Computed values

clean (111) facet of Cu, reaction RuO4 → RuO3* + O* at a full inhibitor layer of CF3COOH (bound by CF3COOH → C2O2F3* + ½ H2; 6.1 per nm²), less one molecule per cell,, 1.48 nm² supercell, gas pressure 10 Pa | transition-state theory on optB88-vdW//r2SCAN+rVV10 (remark: not checked against measurements; the inhibitors move aside, over an unknown barrier; the product can fall back, so it assumes a further step that takes 1 s; with estimated vibrations) | log10 of the net rate per site in s⁻¹, ignoring competing reactions (150 °C): -7.5 | log10 of the net rate per site in s⁻¹, ignoring competing reactions (250 °C): -5.9 | log10 of the net rate per site in s⁻¹, ignoring competing reactions (350 °C): -4.8
ZnInGaO4 (R3m), Al on Ga's site, ordered model, neutral, 1e20 defects/cm³, averaged over directions | r2SCAN + T-matrix and Boltzmann transport (remark: this method missed its lab check; the real, disordered material conducts heat much less well) | lattice thermal conductivity at 300 K (with only the defect's mass change): 24.2 W/(m K) | lattice thermal conductivity at 300 K (with only the defect's force-constant change): 24.6 W/(m K)
aqueous reaction CH6O6Si4 (SMILES C[Si]12O[SiH]3O[SiH](O[SiH](O3)O1)O2) + H3PO4 → CH9O10PSi4 (SMILES C[Si]1(OP(=O)(O)O)O[SiH]2O[SiH](O)O[SiH](O2)O1), undissociated solutes at 1 mol L⁻¹ in pure water, no explicit solvent molecules | ωB97M-V/C-PCM//B3LYP-D4 (remark: checked against only a few measurements) | Gibbs energy of reaction at 25 °C: -50.6 kJ/mol
thiophene adsorbed on bare Mo(110), molecularly adsorbed at 0.89 per nm² | r2SCAN+rVV10 (remark: at best metastable, as a reacted form is lower in r2SCAN+rVV10) | net Bader charge on the adsorbate: -1.05 e | work function change on adsorption: -0.65 eV
Mo<sub>3</sub>Al (Pm-3n, no. 223), interstitial O atom, additional low-energy O_i geometry, neighbours Al ×1 and Mo ×2, nearest pristine-lattice Al site at 1.41 Å | r2SCAN+rVV10 on rescaled r2SCAN geometries (remark: not checked against measurements) | relative energy (above r2SCAN's most stable site, which has O next to 1 Al and 3 Mo; without zero-point energy): 0.11 eV
beta-Si3N4 (P63/m), P on Si's site next to interstitial H, charge +1, spin 1/2, about C1 symmetry, nucleus: P with 4 N at 1.65 to 1.66 Å, part of the defect, 3.11 Å from the atom with the most spin | r2SCAN on HSE06 geometries (remark: this charge is never the stable one; the isotropic part lacks core polarization) | isotropic ³¹P hyperfine coupling a: 1.82 MHz | axial ³¹P hyperfine coupling b (A∥ = a + 2b): 1.71 MHz
bare TiN(100) versus amorphous SiO<sub>2</sub> with 4.1 OH per nm², initial uptake of tricarbonyl(trimethylenemethane)ruthenium after the inhibitor butylamine (100 Pa; a full layer wherever it stays), precursor supplied at 10 Pa | transition-state theory on optB88-vdW//r2SCAN+rVV10 (no better than guessing on published processes) (remark: r2SCAN+rVV10 missed its lab check on sticking probabilities; first steps on ideal surfaces, not a film's selectivity; one patch of a glass that a learned potential made; the reference surface relaxed to a lower form; the slab has a lower form; this approach missed its lab check on selectivity; uptake on TiN(100) may be too low) | log10 of the uptake rate on TiN(100) over that on SiO2 (150 °C): -43.8
monoclinic Hf<sub>0.75</sub>Zr<sub>0.25</sub>O<sub>2</sub> (P21/c) with uncompensated O vacancies on 1.56% of O sites, fully relaxed, single Hf<sub>24</sub>Zr<sub>8</sub>O<sub>63</sub> SQS | DFT (LDA) (remark: not checked against measurements) | shortest edge of the pseudocubic cell: 5.055 Å | middle edge of the pseudocubic cell: 5.155 Å | longest edge of the pseudocubic cell: 5.210 Å
niobium (Nb) (Im-3m, no. 229), freestanding 1.16-nm-thick (100)-oriented thin film, thickness 7 ML, temperature 300 K, current direction [011] | PBEsol on rescaled r2SCAN geometries (remark: not checked against measurements) | ballistic conductance per width (Fermi level shifted by -0.2 eV): 17.8 G₀/nm | ballistic conductance per width (Fermi level shifted by -0.1 eV): 18.7 G₀/nm | ballistic conductance per width (Fermi level shifted by +0.1 eV): 14.8 G₀/nm | ballistic conductance per width (Fermi level shifted by +0.2 eV): 14.9 G₀/nm
α-cristobalite SiO2(101) with 4.9 single silanols per nm², intact adsorbed SiMe3(NMe2), coverage 0.61 per nm² | r2SCAN on r2SCAN+rVV10 geometries | shift of the vacuum level by the adsorbate (relative to the adsorbate-free surface): -0.51 eV
gaseous MoCp(CO)⁻, quintet, anion of: carbonyl(cyclopentadienyl)molybdenum | r2SCAN-D4//ωB97X-D3(BJ) (remark: the singlet is spin-contaminated, so the true gap may differ much; a ground state's spin is unsure) | electronic energy of the singlet relative to the quintet: 0.13 eV
CaPtSi (P213), r2SCAN structure | LAK + Boltzmann transport with a constant mean free path (remark: the same calculation in r2SCAN missed its lab check) | ordinary weak-field Hall coefficient at 295 K (negative if electron-like): 9.44 ×10⁻¹⁰ m³/C
aluminum (Al) (Fm-3m, no. 225), pure shear stress on the (001) plane in the [110] direction | RPBE (remark: the same calculation in r2SCAN missed its lab check; in r2SCAN an instability sets in before the peak) | ideal shear strength (first peak of the true stress): 4.67 GPa
amorphous 1:2:1 indium-gallium-zinc oxide, Ga atom (bonded to 4 O; 3.39 Å from the defect) at an O vacancy holding one H (charge +1; as H on metal; the missing O was bonded to 3 Ga; nearest metals Ga at 1.9 Å, Ga at 2.3 Å, Ga at 2.3 Å, Zn at 2.5 Å and Ga at 3.4 Å) | DFT-r2SCAN (remark: not checked against measurements; a learned potential made the glass; without the cell's charged background, about 0.2 eV higher per unit of positive charge; with the core hole its sign may differ) | initial-state Ga 1s binding-energy shift (relative to its element's mean in the defect-free film): -0.02 eV | initial-state Ga 1s binding-energy shift (relative to the same atom without the defect): 0.15 eV
180° domain wall on the (21-30) plane in wurtzite GaN, stepped IDB* (a kink each 2½ cells), propagating through movement of those kinks, under +1% c-plane biaxial strain | HSE06 on r2SCAN+rVV10 geometries (remark: not checked against measurements) | wall energy: 333.5 mJ/m² | barrier for the whole wall to move one step: 193.4 mJ/m²
amorphous Ga-Zn oxide (Ga:Zn = 5:1), O atom (neighbours Ga at 1.77 Å (which has 3 O), Ga at 1.89 Å (5 O); 2.58 Å from the defect) at an O vacancy holding one H (charge 0; as H on metal; the missing O was bonded to 3 Ga; nearest metals Ga at 1.7 Å, Ga at 1.8 Å, Ga at 2.4 Å, Ga at 3.4 Å and Ga at 3.7 Å) | DFT-r2SCAN (remark: not checked against measurements; a learned potential made the glass; this form is never the stable one in HSE06) | isotropic ¹⁷O hyperfine coupling: -25.4 MHz | principal ¹⁷O hyperfine value (smallest in size): -0.7 MHz | principal ¹⁷O hyperfine value (middle in size): -1.7 MHz | principal ¹⁷O hyperfine value (largest in size): -74.0 MHz
iron disilicide (FeSi<sub>2</sub>) (P4/mmm, no. 123), randomly distributed Fe vacancies, 19% of Fe sites, equivalent to 6.2 per 100 total lattice sites | r2SCAN on PBEsol geometries | rough share of the projected density of states at the Fermi level (on Fe): 85 % | rough share of the projected density of states at the Fermi level (on Si): 15 %
gaseous Y(MeCp)2⁻, singlet, anion of: bis(methylcyclopentadienyl)yttrium | ωB97M-V//ωB97X-D3(BJ) (remark: spin-contaminated) | electronic energy of the triplet relative to the singlet: 0.23 eV
HF-assisted hydrolysis of the Si–F bond in Si(OSiH<sub>3</sub>)(OH)<sub>2</sub>–F (a cluster model of fluorinated SiO<sub>2</sub>) in aqueous solution, 3 additional explicit water molecules, 1 M etchant, associative mechanism | DLPNO-CCSD(T)/CBS//B3LYP-D4 plus ωB97M-V/SMD solvation (remark: this method missed its lab check) | Gibbs energy of the reactant complex relative to the separated reactants (25 °C): 23.5 kJ/mol | Gibbs energy of the first transition state relative to the separated reactants (Si-O forms and H transfer, 25 °C): 71.4 kJ/mol | Gibbs energy of the intermediate relative to the separated reactants (adduct, 25 °C): 65.6 kJ/mol | Gibbs energy of the second transition state relative to the separated reactants (Si-F breaks and H transfer, 25 °C): 89.1 kJ/mol | Gibbs energy of the product complex relative to the separated reactants (25 °C): 53.8 kJ/mol
amorphous Ga-Zn-O with Ga:Zn = 2:1, O atom (bonded to 2 Ga and 2 Zn at 1.90 to 2.16 Å), melt-quench model no. 1, without defects | DFT-r2SCAN (remark: such values missed their lab check; a learned potential made the glass) | quadrupole coupling C_Q of ¹⁷O: 4.20 MHz | field-gradient asymmetry η: 0.79
α-molybdenum disilicide, Fuchs–Sondheimer p = 0, no grain-boundary scattering, averaged over orientations | RPBE + a Boltzmann size-effect model (remark: not checked against measurements; its bulk resistivity comes from a calculation that missed its lab check) | thin-film resistivity at 295 K (5 nm thick): 69.8 μΩ cm | thin-film resistivity at 295 K (10 nm thick): 45.6 μΩ cm | thin-film resistivity at 295 K (20 nm thick): 32.1 μΩ cm | thin-film resistivity at 295 K (50 nm thick): 23.3 μΩ cm
AlN(10-10), with one F on each top Al and one H on each top N, band of the Al-F stretch of F bonded to Al (one mode per cell), 0.9 nm² cell | DFT-PBEsol (remark: not checked against measurements) | infrared intensity (per cell, field normal to the surface): 170 km/mol
Mo vacancy–H adatom complex in freestanding monolayer 2H-MoSe<sub>2</sub> | DFT-HSE06 (remark: not checked against measurements) | binding energy (positive if they attract) (between neutral defects): 2.11 eV
cubic Laves phase Al<sub>2</sub>Lu (Fd-3m, no. 227) | r2SCAN + SOC (remark: not checked against measurements) | squared Drude plasma energy: 18.5 eV²